1. SiO2(101) (α-cristobalite, 4.9 single silanols/nm²), band of the O-H stretch of weakly hydrogen-bonded OH bonded to Si (the lower in wavenumber of 2 such; 3 modes per cell) at the reacting site before the step O-H* + Si(nPr)(OMe)3 → O-Si(OMe)3* + C3H8, 1.6 nm² surface cell: DFT (PBEsol) (remark: not checked against measurements) integrated IR absorption intensity per cell, polarised along the surface normal 42 km/mol